Ge2 Ru1 S14 Sm6 [P3, No. 143], Hᵢ | the study of a defect in DD-RSH-CAM (with r2SCAN's lattice and size correction) (remark: 4f levels left out) | defect's donor level by DD-RSH-CAM, below the conduction-band bottom: 1.30 eV | defect's acceptor level by DD-RSH-CAM, above the valence-band top: 1.33 eV | defect's deepest level by DD-RSH-CAM, from the nearer band edge: 1.30 eV | formation energy of interstitial H⁺ at the valence-band top, from H2 gas, by DD-RSH-CAM: 0.31 eV
Ga1 O6 Sr2 Ta1 [I4/m, No. 87], Na_Sr | the study of a defect in DD-RSH-CAM (with r2SCAN's lattice and size correction) | defect's donor level by DD-RSH-CAM, below the conduction-band bottom: 5.52 eV | defect's acceptor level by DD-RSH-CAM, above the valence-band top: 1.54 eV | defect's deepest level by DD-RSH-CAM, from the nearer band edge: 1.54 eV
B4 Ba2 Se13 [P2₁/c, No. 14], Hᵢ | the study of a defect in DD-RSH-CAM (with r2SCAN's lattice and size correction) | defect's donor level by DD-RSH-CAM, below the conduction-band bottom: 1.74 eV | defect's acceptor level by DD-RSH-CAM, above the valence-band top: 1.09 eV | defect's deepest level by DD-RSH-CAM, from the nearer band edge: 1.09 eV | formation energy of interstitial H⁺ at the valence-band top, from H2 gas, by DD-RSH-CAM: 0.30 eV
KBaHgSeSF [Pmmn], F vacancy | a hydrogen-like model (on r2SCAN+rVV10's band mass) (remark: a hydrogen-like estimate) | defect's donor level by DD-RSH-CAM, below the conduction-band bottom: 0.02 eV | distance of the anion vacancy's deepest level from a band edge, by DD-RSH-CAM: 0.02 eV